DFT results

We ran r2SCAN+rVV10 on a shorted Hf0.5Zr0.5O2-based FeCAP (Pca21 phase, (001) orientation) with Ni(001) electrodes (4 cation monolayers, chemically ordered alloy, epitaxially strained fcc Ni, ideal abrupt monodomain, nonpolar reference cubic fluorite, at the interface carrying the negative polarization bound charge) (remark: not checked against measurements) and found that its d(outermost film cations–first electrode plane) is 2.78 Å, its buckling of the first electrode layer is 0.35 Å, its net Bader charge on the half of the electrode adjacent to the interface is 2.32 e/nm², its mean magnetic moment in the electrode's first plane is 0.79 μB, its average net charge on the film's outermost oxygen atoms from Bader analysis is -1.22 e and its maximum O–cation rumpling at the film's termination (positive for O outward) is 1.30 Å. When a shorted capacitor with a tetragonal BaTiO3 (001) ferroelectric layer (P4mm) on SrRuO3(001) and under SrMoO3(001), each electrode SrO-terminated at the film (17 cation planes thick, ending in TiO2, cubic perovskite SrRuO3 and cubic perovskite SrMoO3 strained to fit the film, abrupt single-domain model, polarized away from the top interface, at the interface that the polarization points away from) is calculated with r2SCAN+rVV10 (remark: not checked against measurements), the d(outermost film cations–first electrode plane) is 1.95 Å, the buckling of the first electrode layer is 0.16 Å, the net Bader charge on the half of the electrode adjacent to the interface is 2.12 e/nm², the average net charge on the film's outermost oxygen atoms from Bader analysis is -1.32 e and the maximum O–cation rumpling at the film's termination (positive for O outward) is 0.14 Å. When a polar Pca2_1 Hf0.5Zr0.5O2(001) slab between the Ta faces of two TaN(111) electrodes shorted together (8 cation planes thick, ordered alloy, rock-salt TaN strained to fit the film, abrupt single-domain model, polarization counted from cubic fluorite, with 1/2 O removed for each outermost cation at its top interface, polarized away from the top interface, at the interface that the polarization points away from) is calculated with r2SCAN+rVV10 (remark: not checked against measurements; an electrode reconstructed), the d(outermost film cations–first electrode plane) is 2.72 Å, the buckling of the first electrode layer is 0.07 Å, the net Bader charge on the half of the electrode adjacent to the interface is 0.99 e/nm², the average net charge on the film's outermost oxygen atoms from Bader analysis is -1.36 e and the maximum O–cation rumpling at the film's termination (positive for O outward) is 1.43 Å. When a shorted capacitor of polar (Pca21) Hf0.5Zr0.5O2 (001) between O-ended RuO2(100) electrodes (8 cation planes thick, ordered alloy, rutile RuO2 strained to fit the film, abrupt single-domain model, polarization counted from cubic fluorite, with 1/2 O added and 1/2 H added for each outermost cation at its top interface, polarized away from the top interface, at the interface that the polarization points away from) is calculated with r2SCAN+rVV10 (remark: not checked against measurements; the film became distorted at an interface; the film reconstructed here), the d(outermost film cations–first electrode plane) is 2.11 Å, the buckling of the first electrode layer is 0.94 Å, the net Bader charge on the half of the electrode adjacent to the interface is 0.22 e/nm², the average net charge on the film's outermost hydrogen atoms from Bader analysis is 0.64 e, the average net charge on the film's outermost oxygen atoms from Bader analysis is -1.05 e and the maximum H–cation rumpling at the film's termination (positive for H outward) is 1.94 Å.